Computed values

| Compound | Space group | Case | Functional | Remark | Result |
|---|---|---|---|---|---|
| orthorhombic PtCo2GeSi2 | No. 38 | - | GGA-PBEsol | - | volume 14 Å³ per atom |
| monoclinic CuF3 | No. 12 | strained +1.5% in shear between [010] and [001] | r2SCAN+D3(BJ) | - | onset of strong absorption (10 per μm) 2.162 eV; reflectance at 589 nm 20.58 %; refractive index at 589 nm 2.591; extinction coefficient at 589 nm 0.394; refractive index at 193 nm 0.579; extinction coefficient at 193 nm 0.196 |
| Na4CdAs2 | R-3m | +2.4% biaxial strain in the (0001) plane | HSE | - | strain normal to the (0001) plane -0.767 % |
| Ir5InAl4 | P4/mmm | - | HSE | - | energy of formation -1.0 eV per atom |
| monoclinic C2As2F12N2Te4 | No. 14 | at p = 0.5 GPa | HSE06+D3 | - | longest distance from N to its first shell of neighbours 1.153 Å; change in volume -3.584 % |
| trigonal Ge3Cl4Br2 | No. 164 | - | r2SCAN+rVV10 | doubtful | hole mass (harmonic mean over directions) 1.215 m_e |
| AlOCl | - | sheet, on the lattice of VOCl | r²SCAN | - | mean distance to the nearest neighbour 2.065 Å; height between the outermost atoms 4.869 Å; mean distance from the Al site to its 6 nearest neighbours 2.098 Å |
| hexagonal Co3Cu | No. 187 | +0.8% (0001) biaxial strain | LDA | - | density of states within about 0.2 eV of the Fermi level 0.997 states/eV per atom; mean Fermi velocity 2.721 10⁵ m/s; spin polarisation near the Fermi level -60.78 %; largest spin moment on one atom 1.563 μB |
| hexagonal CaAs | No. 189 | - | GGA-PBEsol | - | density of states within about 0.4 eV of the Fermi level 0.142 states/eV per atom; shear modulus (Hill average) 30.24 GPa; Young's modulus (Hill average) 75.55 GPa; elastic constant C11 88.77 GPa; elastic constant C12 37.31 GPa; elastic constant C13 25.66 GPa |
| monoclinic PbLaAgSe3 | No. 11 | - | r²SCAN | - | theoretical band gap 1.6 eV |
| Ag3Cu5 | P2/m | - | MS2 | doubtful: the k-mesh, or the interpolation on it, may be too coarse | density of states within about 0.2 eV of the Fermi level 0.295 states/eV per atom |
| trigonal Co2Ga2Se5 | No. 164 | with the lattice vectors of Mn2Ga2Se5 | rVV10 | - | density of states within about 0.2 eV of the Fermi level 0.323 states/eV per atom; largest spin moment on one atom 1.075 μB; magnetocrystalline anisotropy per volume (positive for an easy axis) -0.037 MJ/m³; orbital moment of the most magnetic element 0.075 μB |
| trigonal PbMg2Se2Te | No. 156 | - | LDA | - | energy of formation -0.9 eV per atom |
| Re3Si | Pm-3n | - | r²SCAN | - | density 17.20 g/cm³; mean distance to the nearest neighbour 2.491 Å; lattice constant a 4.839 Å; mean distance from the Re site to its 14 nearest neighbours 2.812 Å |
| Ta2NbPO10 | Cm | - | SCAN | doubtful: it includes the strain energy of another functional's geometry | energy of formation -2.7 eV per atom |
| TaCuTe2 | P21/m | - | r²SCAN | - | density of states within about 0.2 eV of the Fermi level 0.283 states/eV per atom |
| triclinic Sr5MoCr4O15 | No. 1 | - | PBE+U | - | volume 12 Å³ per atom |
| orthorhombic WPt5 | No. 38 | - | PET-OMat-S (machine-learned potential) | - | bulk modulus 252 GPa |
| CsCl-type RuAl | - | strained +1.5% in shear between [001] and [110] | OFR2 | - | density of states within about 0.2 eV of the Fermi level 0.775 states/eV per atom; mean Fermi velocity 5.655 10⁵ m/s; energy relative to the unstrained cell 1.264 meV/atom; shear stress 2.067 GPa |
| tetragonal Cs5CoSeO2 | No. 123 | - | GGA-PBEsol | - | elastic constant C44 5.41 GPa; largest spin moment on one atom 1.719 μB; Poisson's ratio (Hill average) 0.336; longitudinal speed of sound in a polycrystal 2.683 km/s; transverse speed of sound in a polycrystal 1.334 km/s; elastic Debye temperature 136.3 K |
| monoclinic C9H9ClO3 | No. 4 | - | LDA | - | mean electron mass 5.16 electron masses |
| tetragonal Ir4Ag3 | No. 139 | - | SevenNet-l3i5 (machine-learned potential) | - | shear modulus (Hill average) 56.25 GPa; Young's modulus (Hill average) 152.8 GPa; elastic constant C11 331.2 GPa; elastic constant C12 92.73 GPa; elastic constant C13 138.7 GPa; elastic constant C33 223.3 GPa |
| trigonal Hf3B2N | No. 164 | uniaxial [0001] strain of +2.4% | AM05 | - | density of states within about 0.2 eV of the Fermi level 0.343 states/eV per atom |
| AgSn2Se3 | Immm | +1% biaxial strain in the (001) plane | SevenNet-0 (machine-learned potential) | - | energy relative to the unstrained cell 1.201 meV/atom; mean in-plane stress, positive in tension 0.761 GPa |